DFT results

With DFT-r2SCAN, we obtain for an O dopant on a N site (next to 4 Ga) in AlGa$_{3}$N$_{2}$P$_{2}$ [Cm] (site fraction 1/8) a substitution energy of -1.29 eV.
Calculations on Nb$_{2}$N$_{3}$(10$\bar{1}$0) surface [P$\bar{3}$m1] (7.8 Å thick film) with DFT-PBEsol yield a specific surface energy of 2.24 J/m^2.
Calculations on ordered Hf$_{0.5}$Zr$_{0.5}$C [R$\bar{3}$m] with DFT-PBE yield a density of states within about 0.2 eV of the Fermi energy of 0.145 states/eV per atom.
With DFT-PBEsol, we obtain for HfSnGeSiO8 [C2] a V/N of 10.0 Å^3/atom.
Calculations on a free-standing 2D crystal of MoSeTe [P6$_{3}$mc] (thickness 1 layer) with GLLB-SC yield a calculated bandgap energy of 1.87 eV.
With DFT-PBE, we obtain for a free-standing 2D crystal of MoW$_{2}$S$_{5}$Se [Cm] (thickness 1 layer) (remark: doubtful) a conduction band minimum below the vacuum level of 3.99 eV.
Calculations on CdMgSeS [Cm] with DFT-PBEsol yield a V/N of 25.3 Å^3/atom.
With DFT-PBEsol, we obtain for Al$_{6}$CuPt$_{2}$ [P$\bar{3}$m1] a density of states within about 0.4 eV of the Fermi energy of 0.345 states/eV per atom.
Calculations on VTi$_{2}$HfO$_{8}$ [P2/m] with WC yield a calculated width of the largest electronic gap close to E$_{F}$ of 0.958 eV and a calculated ε(lowest unoccupied) − ε(highest occupied) of 0.000 eV.
Calculations on the neutral Pb vacancy in PbLi$_{2}$GeS$_{4}$ [I$\bar{4}$2m] (32-atom host supercell, chemical potentials taken from the elemental phases) with DFT-PBEsol yield an E$_{form}$ of 3.54 eV.
With PBE+rVV10L, we obtain for the (010) surface of RbYCdAs2 [Cmc21] (22.5 Å film) (remark: doubtful: it includes the strain energy of another functional's geometry) a specific surface energy of 1.02 J/m^2.
Calculations on ordered In$_{0.5}$Al$_{0.5}$N(11$\bar{2}$0) surface [P3m1] (6.7 Å thick film) with DFT-PBE yield a conduction band minimum below the vacuum level of 4.30 eV.
Calculations on MoIn$_{2}$O$_{6}$ [P4$_{2}$/mnm] with DFT-PBE yield a calculated bandgap energy of 0.89 eV.
Calculations on Mo$_{2}$Ta$_{3}$C$_{5}$ [Immm] with PET-MAD-S 1.6 (machine-learned potential) yield a V/N of 10.8 Å^3/atom.
With DFT-PBEsol, we obtain for Cd$_{2}$Ni$_{3}$Co$_{3}$N$_{2}$ [Pmmm] an E$_{form}$ of -0.09 eV per atom.
With DFT (LDA), we obtain for Pt2Mo-type Ni$_{2}$V(001) surface (7.5 Å thick film) a work function Φ of 4.89 eV.
Calculations on CdSb (cadmium antimonide) [Pbca] with vdW-DF-cx (remark: doubtful: the gap is so narrow that the bands may be crossed or inverted) yield a calculated E$_{g}$^dir of 0.273 eV.
With DFT-PBE, we obtain for Bi$_{2}$OSe$_{2}$(100) surface [P4/nmm] (8.1 Å thick film) a conduction band minimum below the vacuum level of 4.40 eV.
Calculations on Si$_{6}$C$_{5}$Ge [Pmm2] with r²SCAN+rVV10 yield a density of states within about 0.4 eV of the Fermi energy of 0.077 states/eV per atom.
Calculations on a Si dopant on a P site in TiCs$_{2}$PS [P2/m] (site fraction 1/5) with DFT-PBE yield a density of states within about 0.4 eV of the Fermi energy of 0.610 states/eV per atom, an electron spin polarization in an energy window around E$_{F}$ of 41.51 %, a total spin moment m$_{s}$ of the cell of 6.036 μ_B and a largest on-site spin moment of 0.976 μ_B.
With r²SCAN+rVV10, we obtain for a free-standing 2D crystal of ε-indium monoselenide (thickness 1 layer) an IP of 6.31 eV.
With DFT (LDA), we obtain for PtMnSb(110) surface [F$\bar{4}$3m] (6.6 Å thick film) a net magnetic moment μ of 1.33 μB/atom.
With DFT-PBE, we obtain for a Ga dopant on a Si site in low quartz (silica) (site fraction 1/9) a lattice parameter a of 5.085 Å, a unit cell dimension c of 5.553 Å, a mean distance between the dopant and its 4 nearest neighbours of 1.828 Å and an atomic volume change ΔΩ/Ω$_{0}$ of 3.968 %.
With DFT-PBEsol, we obtain for the neutral Ti vacancy (site 2 of 2) in BaSrTi$_{2}$O$_{6}$ (BST50) [Cm] (30-site supercell) an average outward displacement of the defect's nearest neighbors of 0.120 Å and a max. displacement of host atoms of 0.191 Å.